DFT results

At the r2SCAN+rVV10 level, polar Pca2₁ Hf0.5Zr0.5O2 containing Gd on 6.25% of cation sites together with compensating O-site vacancies on 1.56% of O sites (clamped to the polar phase's (001) plane at +2% biaxial strain, in its own lowest orientation, one quasi-random Hf15Zr15Gd2O63 cell) shows an effective coordination number around Gd of 6.4, a mean bond length around Gd of 2.306 Å, an effective coordination number around Hf of 6.6, a mean bond length around Hf of 2.139 Å, an effective coordination number around Zr of 6.5 and a mean bond length around Zr of 2.148 Å.